DFT results

Calculations on InAsF4 [Cmmm] with PBEsol (remark: doubtful) yield a reciprocal of the direction-averaged inverse hole effective mass of 0.868 m₀.
Calculations on Zn2SnGeN4 [Pc] with PBE yield a reciprocal of the direction-averaged inverse hole effective mass of 0.286 m₀, a VRH shear modulus G of 77.74 GPa and a Hill Young's modulus EH of 198.1 GPa.
Calculations on Sn2ZnO3 [C2/m] with PBEsol yield a reciprocal of the direction-averaged inverse hole effective mass of 0.742 m₀.
Calculations on Y4AsO4Cl [P2/m] with PBE (remark: doubtful) yield a reciprocal of the direction-averaged inverse hole effective mass of 0.704 m₀.
Calculations on 6H-silicon carbide with WC yield a reciprocal of the direction-averaged inverse hole effective mass of 0.644 m₀. In experiments on it, the hole mass is 1 m_e (6H, single overall value).
With PBE, we obtain for ZrTi3O8 [Cm] a reciprocal of the direction-averaged inverse hole effective mass of 3.422 m₀.
Calculations on defect chalcopyrite cadmium indium telluride (uniaxial ε_[001] = +1.6%, ε⊥ = 0) with PBE yield a reciprocal of the direction-averaged inverse hole effective mass of 0.200 m₀.
Calculations on PbZn4Se5 [Imm2] with LDA (remark: doubtful) yield a reciprocal of the direction-averaged inverse hole effective mass of 1.020 m₀.
Calculations on AlB3N4 [P-4m2] (+3% (110) biaxial strain) with LDA yield a reciprocal of the direction-averaged inverse hole effective mass of 0.754 m₀, an energy relative to the unstrained structure of 23.76 meV per atom and an average in-plane stress (σxx + σyy)/2 (tensile > 0) of 18.29 GPa.
Calculations on InGa3Al2P6 [P-4m2] with PBE yield a reciprocal of the direction-averaged inverse hole effective mass of 0.263 m₀.
Calculations on CdSnGe2O7 [C2] (+1% uniaxial strain along [100]) with r²SCAN yield a reciprocal of the direction-averaged inverse hole effective mass of 2.385 m₀, an energy relative to the unstrained structure of 0.512 meV per atom and a σ (uniaxial, tension positive) of 1.443 GPa.
Calculations on CdZnSnO4 [Pmma] (-0.8% (001) biaxial strain) with PBE (remark: doubtful) yield a reciprocal of the direction-averaged inverse hole effective mass of 3.106 m₀.
With r²SCAN, we obtain for alpha-bismuth(III) oxide (-1.5% (010) biaxial strain) a reciprocal of the direction-averaged inverse hole effective mass of 1.181 m₀, an energy relative to the unstrained structure of 3.502 meV per atom and an average in-plane stress (σxx + σyy)/2 (tensile > 0) of -2.135 GPa.
With rSCAN, we obtain for lonsdaleite (carbon) (-1% (0001) biaxial strain) a reciprocal of the direction-averaged inverse hole effective mass of 0.426 m₀, an energy relative to the unstrained structure of 6.040 meV per atom and an average in-plane stress (σxx + σyy)/2 (tensile > 0) of -14.24 GPa. As measured, unstrained C (diamond, Fd-3m) has a hole mass of 0.75 m_e (298 K).
Calculations on a sheet of In3Ga5Se8 with r2SCAN+D3(BJ) (remark: doubtful) yield a reciprocal of the direction-averaged inverse hole effective mass of 7.016 m₀.
With vdW-DF, we obtain for ordered CuCl0.25I0.75 [Cm] (at 1 gigapascals) a reciprocal of the direction-averaged inverse hole effective mass of 0.728 m₀.
With PBE, we obtain for B1 magnesium sulphide (+2.25% (111) biaxial strain) a reciprocal of the direction-averaged inverse hole effective mass of 0.489 m₀.
Calculations on ZrCl4 (zirconium(IV) chloride) [P2/c] (at 1.5 gigapascals) with LDA (remark: doubtful) yield a reciprocal of the direction-averaged inverse hole effective mass of 1.222 m₀.
With PBE, we obtain for BaZrSn2O7 [Imma] (remark: doubtful) a reciprocal of the direction-averaged inverse hole effective mass of 1.937 m₀.
With r2SCAN+D3(BJ), we obtain for LuOBiS2 [P4/nmm] (same cell size and shape as LaOBiS2) a reciprocal of the direction-averaged inverse hole effective mass of 0.223 m₀.
With PBE, we obtain for NaSbF6 [Fm-3m] (remark: doubtful) a reciprocal of the direction-averaged inverse hole effective mass of 5.673 m₀.
Calculations on ordered Cd0.8Hg0.2S [I-4m2] (under +4.5% shear between [100] and [001]) with PBE yield a reciprocal of the direction-averaged inverse hole effective mass of 0.264 m₀, an energy relative to the unstrained structure of 4.212 meV per atom and a shear stress τ of 1.147 GPa.
With PBE+D3, we obtain for CdBiO2Cl [P21/m] (remark: doubtful) a reciprocal of the direction-averaged inverse hole effective mass of 1.464 m₀.
With PBE, we obtain for Pb2TiSnO6 [Pmm2] (uniaxial ε_[100] = +1%, ε⊥ = 0) a reciprocal of the direction-averaged inverse hole effective mass of 0.633 m₀, an energy relative to the unstrained structure of 0.865 meV per atom and a σ (uniaxial, tension positive) of 1.990 GPa.